First-principles data

HSE06 hybrid DFT gives LaYSi₂O₇ in C2/c, No. 15 (C2 order with 33% unlike pairs) an energy measured from that of the C2 ordering with an unlike-pair fraction of 100% of 20.66 meV per atom. HSE06 hybrid DFT gives Sn₂SSeTe₂ in C2, No. 5 (C2 order with 50% unlike pairs) (remark: doubtful: it includes the strain energy of another functional's geometry) an energy measured from that of the C2 ordering with an unlike-pair fraction of 100% of 6.914 meV per atom. rSCAN predicts that AgAlSiTe₂Se₂ in C2, No. 5 (C2 order with 33% unlike pairs) (remark: doubtful: it includes the strain energy of another functional's geometry) has an energy measured from that of the C2 ordering with an unlike-pair fraction of 100% of 26.02 meV per atom. LDA+U predicts that ZnHgV₂O₇ in C2, No. 5 (C2 order with 33% unlike pairs) (remark: doubtful: it includes the strain energy of another functional's geometry) has an energy measured from that of the C2 ordering with an unlike-pair fraction of 100% of 29.88 meV per atom.